Calculated properties

compound & system & method & remark & nuclear quadrupole interaction constant C_Q(¹¹⁵In) [MHz] & EFG asymmetry parameter η \\
\hline
a-InGaZnO$_{4}$ obtained at a quenching rate of 270 K ps⁻¹ & In atom (bonded to 6 O; to 5 O without the defect; 3.95 Å from the defect) at interstitial H (charge -1; as H on metal; nearest metals Ga at 1.6 Å, Zn at 2.3 Å, Zn at 2.5 Å, In at 3.1 Å and Ga at 3.1 Å) & r2SCAN & such values missed their lab check, which had only other elements; a learned potential made the glass; usually not the lowest form at this charge & -213 & 0.76 \\